GGA-PBEsol gives a neutral missing antimony atom (site 5 of 7) in triclinic Al$_3$Ga$_3$InSb$_7$ in P1 (28-atom cell) (remark: doubtful) a net spin magnetization integrated over the cell of 0.333 Bohr magnetons and a largest atomic spin magnetic moment of 0.045 Bohr magnetons.

mBEEF gives a (10-10)-oriented surface of hexagonal Al$_3$Ge$_2$La$_3$Rh in P-62m (18.7 Å film) a work function of 2.7 eV.

HISS predicts that a (010)-oriented surface of monoclinic Cd$_5$SSe$_2$Te$_2$ in Cm (6.6 Å film) has a calculated lowest direct bandgap of 2.603 eV.

r²SCAN predicts that monoclinic AlGa$_4$InP$_4$Sb$_2$ in Cm has an average bond length from In to its 4 closest atoms of 2.594 angstrom and an average bond length from Ga to its 4 closest atoms of 2.469 angstrom.

PBEsol+DMFT gives Mn4Co8SiGe3 in Pm-3m a maximum PM-phase persistent d-shell moment of 3.443 Bohr magnetons and an instantaneous d-shell moment (maximum over sites) of 3.612 Bohr magnetons.

r²SCAN gives tetragonal Al$_2$CaZn$_2$ in P4/nmm (remark: doubtful) a DOS within ~0.2 eV of E$_F$ of 0.307 states/eV per atom.

WC predicts that cubic PRhS in P2$_1$3 (remark: doubtful: it includes the strain energy of another functional's geometry) has an enthalpy of formation of -0.8 eV per atom.

vdW-DF2 gives a (11-20)-oriented surface of rhombohedral Co$_3$Rh$_2$Ru$_2$ in R3m (5.2 Å film) (remark: doubtful: it includes the strain energy of another functional's geometry) a γ$_{surf}$ of 1.8 J m⁻².

MACE-MPA-0 (machine-learned potential) predicts that Ti5Co4Al in P4/mmm (remark: without LO-TO splitting) has a highest-frequency Γ mode without LO–TO splitting of 317 cm⁻¹.

rVV10 gives a neutral tellurium interstitial in trigonal Hf$_2$Se$_3$TaTe$_3$ in P3m1 (36-atom cell) (remark: doubtful: a reported test of magnetic order or of stability may not show what is said of it) a DOS within ~0.4 eV of E$_F$ of 0.344 states/eV per atom.

SCAN+rVV10 gives the (11-20) surface of InAl3P2Sb2 in P3m1 (8.3 Å film) (remark: doubtful: it includes the strain energy of another functional's geometry) a γ$_{surf}$ of 0.7 J m⁻².

r2SCAN+rVV10+SOC gives a neutral copper interstitial in monoclinic SSe$_7$Ta$_2$W$_2$ in Pm (24-atom cell) a DOS within ~0.4 eV of E$_F$ of 0.372 states/eV per atom.